## SnCdCu2Te4 (#82), (123) facet
DFT-r2SCAN results
E_surf: 0.38 J/m^2

## TlTi2C MAX phase, (10-10) facet
DFT-r2SCAN results
E_surf: 1.80 J/m^2

## Y2HfCu4Ge4 (Immm), (011) surface
RPBE results
N adsorption energy (RPBE): 0.11 eV

## TiWNi6 (P4/mmm)
DFT-r2SCAN results
average volume per atom: 11.5 A^3/atom